First-principles data

compound; space group; system; functional; remark; result
Zr3Rh2In3; P-62m; -; PET-OMAD-S (machine-learned potential); -; softest optical mode frequency at q = 0 (negative if unstable) 88.25 1/cm
Mg7CdO8; Pmmm; -; r²SCAN; -; "softest optical mode frequency at q = 0 (negative if unstable) 126.3 1/cm; mean phonon thermal conductivity κph at a temperature of 300 K 12.12 W/m-K; mean κ_lat of the monoisotopic crystal at T = 300 K 12.49 W/m-K"
ScHf4Ti; Amm2; -2.4% biaxial strain parallel to (100); r²SCAN; -; softest optical mode frequency at q = 0 (negative if unstable) 89.21 1/cm
MgCdZnTe3; Cm; -; GGA-PBEsol; -; "softest optical mode frequency at q = 0 (negative if unstable) 40.22 1/cm; orientationally averaged electronic relative permittivity εr,∞ 7.618; mean phonon thermal conductivity κph at a temperature of 300 K 5.259 W/m-K; mean κ_lat of the monoisotopic crystal at T = 300 K 5.365 W/m-K; directionally averaged long-wavelength refractive index 2.760"
Rb2PdF6; P-3m1; under 5 GPa; r2SCAN+D3(BJ); -; "softest optical mode frequency at q = 0 (negative if unstable) 105.9 1/cm; orientationally averaged electronic relative permittivity εr,∞ 2.675; directionally averaged long-wavelength refractive index 1.635; birefringence Δn (ne − no) -0.044"
Si2MoVN4; P3m1; -; GGA-PBEsol; -; softest optical mode frequency at q = 0 (negative if unstable) -35.15 1/cm
CdGaSbS; R3m; -; PET-MAD-S 1.6 (machine-learned potential); -; softest optical mode frequency at q = 0 (negative if unstable) 46.25 1/cm
In5PBi2Sb2; C2/m; -; r²SCAN; -; softest optical mode frequency at q = 0 (negative if unstable) -26.28 1/cm
ScNb2Mn3; P4/mmm; -; HSE; doubtful: the run may have ended in a false, metastable or unconverged electronic or spin state; softest optical mode frequency at q = 0 (negative if unstable) 105.0 1/cm
Cu2SiS3; Imm2; -; MACE-MPA-0 (machine-learned potential); -; softest optical mode frequency at q = 0 (negative if unstable) 72.96 1/cm
Na4Au2PSb; Amm2; -; r²SCAN; -; softest optical mode frequency at q = 0 (negative if unstable) 43.43 1/cm
ZrCu6Al; P4/mmm; -; GGA-PBEsol; -; softest optical mode frequency at q = 0 (negative if unstable) 83.17 1/cm
Sr3Sc2O5S; P4/mmm; -; GGA-PBEsol; -; "softest optical mode frequency at q = 0 (negative if unstable) 17.01 1/cm; orientationally averaged electronic relative permittivity εr,∞ 4.654; directionally averaged long-wavelength refractive index 2.157; birefringence Δn (ne − no) -0.012"
SrAgZnGa2; I-4m2; -; GGA-PBEsol; -; "softest optical mode frequency at q = 0 (negative if unstable) 50.90 1/cm; phonon-induced electrical resistivity parallel to the basal plane at 300 K 22.45 μΩ cm; phonon-limited electrical resistivity ρc at 300 K 16.30 μΩ cm; electron-phonon coupling constant λ 0.561; average distance an electron travels between collisions at 300 K 6.284 nm"
D022 VPd3; I4/mmm; +1% biaxial strain in the (001) plane; r²SCAN; -; softest optical mode frequency at q = 0 (negative if unstable) 141.8 1/cm
CaAgSI; R-3m; -; PET-OMat-S+D3(BJ) (machine-learned potential); -; softest optical mode frequency at q = 0 (negative if unstable) 33.84 1/cm
ZnIn4N4S; R3m; +2% biaxial strain parallel to (0001); GGA-PBEsol; -; softest optical mode frequency at q = 0 (negative if unstable) 43.69 1/cm
BaHOBr; P63mc; cell parameters taken from SrHOBr; HSEsol+SOC; -; softest optical mode frequency at q = 0 (negative if unstable) 35.53 1/cm
Zn5S3Te2; C2; +1.5% [010] uniaxial strain; r²SCAN; -; softest optical mode frequency at q = 0 (negative if unstable) 76.02 1/cm
BaZrCo2; P4/mmm; -; HSE; -; softest optical mode frequency at q = 0 (negative if unstable) 67.55 1/cm
Ni7Ag; Fm-3m; -; r²SCAN; -; softest optical mode frequency at q = 0 (negative if unstable) 108.5 1/cm
MgCd3SeTe3; P3m1; +0.75% [11-20] uniaxial strain; GGA-PBEsol; -; softest optical mode frequency at q = 0 (negative if unstable) 23.82 1/cm
Hg4STe3; R3m; cell parameters taken from Cd4STe3; r²SCAN; -; softest optical mode frequency at q = 0 (negative if unstable) 13.62 1/cm
CoAlSb; F-43m; -; GGA-PBEsol; -; softest optical mode frequency at q = 0 (negative if unstable) 220.8 1/cm